{"compound": "tetragonal As5Cu4Sc2", "space_group": "I4/mmm", "method": "r²SCAN+rVV10", "density ρ [g/cc]": 6.68, "E_hull (compound itself excluded from the hull) [meV atom⁻¹]": 23, "cohesive energy (E_coh) [eV/atom]": 4.23, "total density of states (TDOS) at EF [per eV per atom]": 0.33}
{"compound": "tetragonal Ga7Sr", "space_group": "P4/mmm", "method": "r2SCAN meta-GGA", "density ρ [g/cc]": 5.62, "cohesive energy (E_coh) [eV/atom]": 2.80, "total density of states (TDOS) at EF [per eV per atom]": 0.404}